1. Be2SnPbAs4 in I-4, No. 82, under an applied pressure of 2 GPa: HSE06 unit cell dimension a 5.582 Å, lattice constant c 11.25 Å, ρ 6.099 g/cm3, average nearest-neighbor distance ⟨dNN⟩ 2.340 Å, minimum distance from Be to its nearest neighbors 2.241 Å, d_max from Be to its first coordination shell 2.252 Å
2. SbGaNAs in Pmm2, No. 25: PBEsol (remark: doubtful) mean density of states in a window of roughly ±0.4 eV centred on EF 0.315 states/eV per atom
3. V2GaC MAX phase: r²SCAN V/N 12 A^3/atom
4. NaBiS2 in R-3m, No. 166, input structure in space group P-3m1: LDA V/N 23 A^3/atom
5. ordered Sr0.5Ca0.5PdAl3 in Amm2, No. 38: PET-OMat-S (machine-learned potential) bulk modulus K 70 GPa
6. ordered ZrI2Br0.5Cl0.5 in Pm, No. 6, under an applied pressure of 6 GPa: r2SCAN+D3(BJ) d_max from I to its first coordination shell 2.851 Å, relative volume variation -20.73 %
7. C10H12Cl2AgN4O2 in P-1, No. 2: SOGGA (remark: doubtful: the average over energy may be far from the value at the Fermi level itself, and can even change the other way) mean density of states in a window of roughly ±0.4 eV centred on EF 0.088 states/eV per atom
8. LiLa2AgO2S2 in P-4m2: PBEsol bulk modulus K 77 GPa